We ran r2SCAN+rVV10 on the reaction C=C + H2O → C(OH)-CH of one molecule with one C=C bond in hydrogenated amorphous carbon (a-C:H) with 36% H (modelled as C96H54) (at one 1.35 Å bond picked for a low transition state, with the attacked C bonded to 3 C, and the double bond's other C to 3 C at angles of 109° and 115° to the bond, with the molecule beside it, before it reacts) (remark: the glass is a bond-switching model) and found that its atoms-in-molecules (AIM) charge on the C undergoing attack is -0.17 e, its Bader charge of the double bond's other C is 0.01 e, its net atomic charge of the molecule's O from Bader analysis is -1.24 e and its partial charge (Bader) on the transferred H is 0.61 e.